Crystal; System; Theory; Remark; Vertical electron detachment energy of the weakly bound anionic fragment complex [eV]
gaseous Fe(CO)4(N2); name: tetracarbonyl(dinitrogen)iron; r2SCAN-D4//ωB97X-D3(BJ); not checked against measurements; 3.12